Computed values

Crystal & Space group & Functional & Elongation of the equilibrium morphology & Flatness of the equilibrium crystal shape & Surface area fraction of the dominant form on the equilibrium crystal shape [%] & Mean specific surface energy of the Wulff polyhedron [J/m2] & E$_{form}$ (5 nm NP) [eV/atom] & Equilibrium morphology sphericity \\
\hline
Mn2GeO4 & Pnma & r2SCAN+U & 1.07 & 1.271 & 25 & 0.98 & -1.916 & 0.94 \\